Computed values

Sc2S3 [Fddd], Mn on Sc's site / the study of a defect (r2SCAN, against HSE06's band edges) / defect formation energy for a midgap Fermi level, minimized over the allowed atomic chemical potentials 0.34 eV / defect formation energy at mid-gap on the lowest-energy site under the most favorable growth conditions 0.34 eV
Zr2Al [I4/mcm], (110) surface / DFT-r2SCAN / γ_surf 1.9 J m⁻²